compound	system	functional	remark	result
clean bixbyite Y2O3(111)	ligand transfer O* + NbCl5 → O-NbCl4* + Cl*, which hands Cl to a top Y atom (originally bonded to 5 O), simulation cell with a 1.94 nm² cross-section parallel to the surface	HSE06-D3(BJ)//r²SCAN+rVV10	not checked against measurements; a higher saddle may lie on the way; the ligand ends on another atom	energy barrier from the adsorbed state 1.57 eV; transition-state energy relative to the separated reactants -2.84 eV; backward reaction barrier 1.81 eV
Ge(100)-2×1 with the dangling bond of every dimer atom saturated by one H	etch step (*Ge)2GeI2 → the surface without it + GeI2(g) (GeI2 leaving; once the site has reacted with 1 HI), computational cell spanning 1.28 nm² in the surface plane	HSE06-D3(BJ)//r²SCAN+rVV10	r2SCAN+rVV10 missed its lab check on barriers; the saddle may be that of another motion	Ea 1.90 eV; E(TS) − E(adsorbed products) 0.17 eV; max(E_later − E_earlier) over all pairs of states on the reaction pathway, desorption included 2.89 eV
hydroxylated anatase TiO2(001), with 4.7 terminal OH per nm²	reaction OH* + H2S → SH* + H2O (surface group's replacement), 1.28 nm² cell	HSE06-D3(BJ)//r²SCAN+rVV10	not checked against measurements	energy barrier measured from the adsorbed state 0.88 eV; transition-state energy relative to the separated reactants 0.37 eV; reverse activation barrier measured from the adsorbed final state 0.33 eV; max(Ej − Ei) over all states i and later states j of the reaction path, including the desorbed state 1.02 eV
LaF3(0001)	ligand transfer F* + SiHCl(CH3)2 → H* + SiFCl(CH3)2, which hands H to a top La atom (originally bonded to 9 F), 1.33 nm² cell	RPBE//r²SCAN+rVV10	r2SCAN+rVV10 missed its lab check on barriers; a higher saddle may lie on the way; a lower path may exist; the barrier may be largely the molecule's release from another site; the saddle covers only a later part of the step	energy barrier from the adsorbed state 1.12 eV; transition-state energy relative to the separated reactants 1.50 eV; largest cumulative energy rise from any state to a later one on the reaction and desorption pathway 1.50 eV
β-Si3N4(0001) with 6.0 NH2 and 6.0 NH per nm²	reaction N-H* + Ni(iPr-amd)2 → N-Ni(iPr-amd)* + HiPr-amd (first ligand exchange; iPr-amd = N,N'-diisopropylacetamidinato), 1.50 nm² cell	ωB97M-V//r²SCAN+rVV10	r2SCAN+rVV10 missed its lab check on barriers; a higher saddle may lie on the way; a spin crossing wasn't calculated	energy barrier measured from the adsorbed state 0.56 eV; transition-state energy relative to the separated reactants -0.51 eV; reverse activation barrier measured from the adsorbed final state 0.20 eV
OH-terminated α-cristobalite SiO2(101), 4.9 single SiOH/nm²	reaction O-H* + SiMe3(NMe2) + NH3 → O-SiMe3* + HNMe2 + NH3 (first ligand exchange), cell cross-section 1.63 nm² parallel to the surface	RPBE//r²SCAN+rVV10	r2SCAN+rVV10 missed its lab check on barriers; the saddle covers only part of the step	kinetic barrier, largest minimum-to-TS energy rise 1.16 eV; transition-state energy relative to the separated reactants 0.90 eV; reverse activation energy, taken as the largest rise from a minimum to a saddle point 2.11 eV
OH-covered a-Ta2O5 with 4.7 OH nm⁻²	reaction O-H* + TaCl5 → O-TaCl4* + HCl (first ligand exchange), cell cross-section 1.27 nm² parallel to the surface	HSE06-D3(BJ)//r²SCAN+rVV10	r2SCAN+rVV10 missed its lab check on barriers; one patch of a glass that a learned potential made; other bonds change too	kinetic barrier, largest minimum-to-TS energy rise 0.55 eV
LiF(100) facet	ligand transfer F* + SiI4 → I* + SiFI3, which hands I to a top Li atom (originally bonded to 5 F), simulation cell with a 1.18 nm² cross-section parallel to the surface	RPBE//r²SCAN+rVV10	r2SCAN+rVV10 missed its lab check on barriers	energy barrier from the adsorbed state 1.07 eV; transition-state energy relative to the separated reactants 1.37 eV; reverse reaction barrier with the products still adsorbed 0.26 eV
hydroxylated monoclinic HfO2(-111), with 2.3 terminal OH and 2.3 bridging OH per nm²	reaction O-H* + Ga(NMe2)3 → O-Ga(NMe2)2* + HNMe2 (first ligand exchange), 1.31 nm² cell	HSE06-D3(BJ)//r²SCAN+rVV10	r2SCAN+rVV10 missed its lab check on barriers; the reference surface relaxed to a lower form; the surface rearranged as it relaxed	energy barrier measured from the adsorbed state 0.54 eV; transition-state energy relative to the separated reactants -2.80 eV; reverse activation barrier measured from the adsorbed final state 1.03 eV; max(Ej − Ei) over all states i and later states j of the reaction path, including the desorbed state 0.77 eV
Si(110):F (1 F per top Si)	etch step (*Si)(*SiF)SiF2 + H2O(g) → (*Si)SiF2(OH) + *SiHF (H2O breaking the Si-Si chain bond; once the site has reacted with 1 F2), computational cell spanning 1.25 nm² in the surface plane	HSE06-D3(BJ)//r²SCAN+rVV10 with a ωB97M-V cluster correction	r2SCAN+rVV10 missed its lab check on barriers	activation energy Ea with respect to the adsorbed reactant state 1.77 eV; transition-state energy relative to the separated reactants 1.30 eV; ΔE‡_rev 2.22 eV
clean AlAs(001) in its c(4×4)-β reconstruction	reaction PH3(g) → PH2* + H* (dissociative adsorption) at the two atoms of one dimer (bare As and bare As), dimer in the middle of its block, 1.28 nm² surface cell	r²SCAN+rVV10	this method missed its lab check on barriers	reaction barrier with respect to the adsorbed initial state 1.90 eV; transition-state energy relative to the separated reactants 1.65 eV; overall energy barrier (largest rise from any state to a subsequent one) 1.90 eV
GaN(0001):H	reaction AlCH3(g) + H* → AlH(CH3)* (insertion in a surface bond) at a surface Ga atom, 0.75 ML H coverage, 1.05 nm² surface cell	RPBE//r²SCAN+rVV10	not checked against measurements; a higher saddle may lie on the way; a lower path may exist	energy barrier measured from the adsorbed state 3.04 eV; transition-state energy relative to the separated reactants 0.85 eV; backward reaction barrier 2.28 eV
GaF3(01-12) with one added GaF3 unit	ligand transfer F* + AlCl(CH3)2 → CH3* + AlFCl(CH3), which hands CH3 to the added Ga atom (originally bonded to 6 F), 2.01 nm² cell	rev-vdW-DF2//r²SCAN+rVV10	r2SCAN+rVV10 missed its lab check on barriers; a higher saddle may lie on the way; a lower path may exist; the barrier may be largely the molecule's release from another site	energy barrier from the adsorbed state 1.63 eV; transition-state energy relative to the separated reactants -0.39 eV; reverse reaction barrier with the products still adsorbed 1.34 eV
clean a-Al2O3	ligand transfer O* + COF2 → O-COF* + F*, which hands F to a top Al atom (originally bonded to 3 O), simulation cell with a 1.11 nm² cross-section parallel to the surface	RPBE//r²SCAN+rVV10	not checked against measurements; a higher saddle may lie on the way; one patch of a glass that a learned potential made; the saddle covers only a later part of the step	energy barrier from the adsorbed state 0.23 eV; transition-state energy relative to the separated reactants -0.34 eV
clean w-ZnO(10-10)	reaction ZnEt2 → ZnEt* + Et* (dissociative adsorption), cell cross-section 1.34 nm² parallel to the surface	HSE06-D3(BJ)//r²SCAN+rVV10	r2SCAN+rVV10 missed its lab check on barriers; a lower path may exist	energy barrier measured from the adsorbed state 0.06 eV; transition-state energy relative to the separated reactants -1.74 eV; overall energy barrier (largest rise from any state to a later one) 0.10 eV
AlOF (amorphous)	ligand transfer F* + Si(CH3)3(NMe2) → NMe2* + SiF(CH3)3, which hands NMe2 to a top Al atom (originally bonded to 4 F and 2 O), simulation cell with a 1.39 nm² cross-section parallel to the surface	r²SCAN+rVV10	this method missed its lab check on barriers; a lower path may exist; one site of one small amorphous model; the starting site has a lower form	energy barrier from the adsorbed state 1.64 eV; transition-state energy relative to the separated reactants 0.91 eV; reverse reaction barrier with the products still adsorbed 2.45 eV; largest cumulative energy rise from any state to a later one on the reaction and desorption pathway 1.64 eV
hydroxylated bixbyite In2O3(111) with 3.4 bridging OH/nm²	reaction O-H* + O-In(acac)2* → (O)2In(acac)* + Hacac (later ligand exchange; following O-H* + In(acac)3 → O-In(acac)2* + Hacac; the grafted In is bonded to one O and one OH of the surface), cell cross-section 1.78 nm² parallel to the surface	RPBE//r²SCAN+rVV10	r2SCAN+rVV10 missed its lab check on barriers; a higher saddle may lie on the way; may be largely strain	Ea 2.17 eV; reverse activation barrier measured from the adsorbed final state 0.32 eV; max(Ej − Ei) over all states i and later states j of the reaction path, including the desorbed state 2.17 eV
adsorbate-free Cu(111)	reaction Et* + H* → C2H6 (ligand's removal by adsorbed hydrogen; following C2H6 → Et* + H*), cell cross-section 0.88 nm² parallel to the surface	RPBE//r²SCAN+rVV10	not checked against measurements	Ea 0.43 eV; reverse activation barrier measured from the adsorbed final state 1.79 eV
amorphous InGaZnO4 with 6.9 OH per nm²	reaction O-H* + In(NMe2)3 → O-In(NMe2)2* + HNMe2 (first ligand exchange), 1.16 nm² cell	RPBE//r²SCAN+rVV10	r2SCAN+rVV10 missed its lab check on barriers; a barrierless path may exist; a higher saddle may lie on the way; a lower path may exist; one patch of a glass that a learned potential made	reaction barrier with respect to the adsorbed initial state 0.48 eV; transition-state energy relative to the separated reactants 0.40 eV; E(TS) − E(adsorbed products) 0.03 eV
adsorbate-free W(110)	reaction SiCl4 → SiCl3* + Cl* (dissociative adsorption), cell cross-section 1.13 nm² parallel to the surface	r²SCAN+rVV10	this method missed its lab check on barriers; no saddle was found	activation barrier relative to the start of the reaction pathway 0.00 eV
MgF2(110) facet	ligand transfer F* + In(CH3)3 → CH3* + InF(CH3)2, which hands CH3 to a top Mg atom (originally bonded to 5 F), simulation cell with a 1.58 nm² cross-section parallel to the surface	r²SCAN+rVV10	this method missed its lab check on barriers; no saddle was found; the ligand ends on another atom	energy barrier from the adsorbed state 2.96 eV
AlN(10-10), with one F on each top Al and one H on each top N	etch step *Al + *NH2 + HBr(g) → *Al-Br + NH3(g) (HBr turning NH2 into NH3; once the site has reacted with 1 HBr), 0.93 nm² cell	rev-vdW-DF2//r²SCAN+rVV10	not checked against measurements; a higher saddle may lie on the way; a lower path may exist; includes the relief of any strain from the step before; the reference surface relaxed to a lower form; the saddle covers only a later part of the step	activation energy Ea with respect to the adsorbed reactant state 2.87 eV; transition-state energy relative to the separated reactants 2.49 eV
CaMgSi2O6 in the amorphous state	reaction Mg-O + NH3 → Mg-NH2 + H-O of one molecule with one Mg-O bond, one 1.96-Å bond chosen as typical, the Mg under attack bonded to 4 O, the departing O to 1 Si, 1 Mg and 1 Ca at 104° and 127° to that bond	r²SCAN+rVV10	barely checked against measurements; a learned potential made the glass; other bonds change too; probably about 0.2 eV too low, to judge by coupled cluster on molecules; the search is unsure in glasses with a metal; includes the molecule's move from another atom, where it may react more easily; the attacked bond doesn't fully break	activation energy relative to the molecule's lowest-energy state next to the bond 1.68 eV
otherwise clean Si(001)-(2×1) with all first-layer atoms being Ge	reaction GeCl3* → GeCl2* + Cl* (decomposition of an adsorbed fragment; the group's Cl moves to a surface Ge atom that is two bonds from its site, and its Ge atom bonds to a surface Ge atom that is two bonds from its site) at the two atoms of one dimer (Ge-GeCl3 and Ge-Cl), cell cross-section 2.36 nm² parallel to the surface	HSE06-D3(BJ)//r²SCAN+rVV10	r2SCAN+rVV10 missed its lab check on barriers; a state with two lone dangling bonds may have a lower, spin-polarized form; may be too high, as neighbouring dimers tilt alike at a saddle	Ea 0.71 eV; backward reaction barrier 0.83 eV